{"formula": "V2TaTiC4", "sg": "P2/c", "case": "(2,2) superlattice", "xc": "AM05", "remark": "doubtful: it includes the strain energy of another functional's geometry", "E_f [eV/atom]": -0.63}
{"formula": "ordered Hf0.5Zr0.5SnS2Se2", "sg": "P3m1", "case": "(2,2) superlattice", "xc": "rev-vdW-DF2", "E_f [eV/atom]": -1.00}
{"formula": "ordered In0.5Ga0.5Se", "case": "nanosheet", "xc": "PBE+D3(BJ)", "E_f [eV/atom]": -0.43}
{"formula": "SbAsS2I2", "sg": "P21/m", "case": "2 + 2 superlattice", "xc": "WC", "remark": "doubtful: it includes the strain energy of another functional's geometry", "E_f [eV/atom]": -0.36}